First-principles data

Crystal, Symmetry, Case, Functional, Remark, Result
CaPd₂Sn, "Pna2₁, no. 33", -, DFT-HSE06, -, density of states within about 0.4 eV of the Fermi energy 0.378 states/eV per atom
Ag₆InSb, "Pmm2, no. 25", "neutral Ag monovacancy (site 2 of 4), 32-site supercell", BLYP, -, density of states within about 0.4 eV of the Fermi energy 0.291 states/eV per atom
Y₄SnC₂Bi, "P6̄m2, no. 187", "neutral C monovacancy, 32-site supercell", DFT-PBEsol, -, density of states within about 0.4 eV of the Fermi energy 0.419 states/eV per atom
La₄SbN₂, "P2₁/m, no. 11", -, DFT-PBEsol, -, density of states within about 0.4 eV of the Fermi energy 0.609 states/eV per atom
TaIr2Cu, I4/mmm, "Pd substituting for Ir, 1 in 16", HISS, -, density of states within about 0.4 eV of the Fermi energy 0.308 states/eV per atom
V₂Ir₃Zn, "P4/mmm, no. 123", -, DFT-PBEsol, -, density of states within about 0.4 eV of the Fermi energy 0.840 states/eV per atom
Ti₄TaRu₃Cu₂, "Cm, no. 8", -, DFT-r2SCAN, -, density of states within about 0.4 eV of the Fermi energy 0.618 states/eV per atom
vanadium monoboride, "P2₁/m, no. 11", -, DFT-PBEsol, doubtful: it relaxed to a cell whose proportions differ from the given one's by over 8%, density of states within about 0.4 eV of the Fermi energy 0.324 states/eV per atom
Hf₅Ge₃N, "P6₃/mcm, no. 193", "neutral Hf monovacancy (17-fold site), 36-site supercell", HSE12, -, density of states within about 0.4 eV of the Fermi energy 0.320 states/eV per atom
Fe₂CoGe, "P4/mmm, no. 123", -, DFT-r2SCAN, -, density of states within about 0.4 eV of the Fermi energy 0.659 states/eV per atom; spin polarization near the Fermi level -44.13 %; maximum local spin moment 2.892 μ_B
RuPt, P4/nmm, "neutral Ru-on-Pt antisite, 36-atom cell", DFT-HSE06, -, density of states within about 0.4 eV of the Fermi energy 0.720 states/eV per atom
dimolybdenum carbide, "P3̄1m, no. 162", -, DFT (LDA), -, density of states within about 0.4 eV of the Fermi energy 0.660 states/eV per atom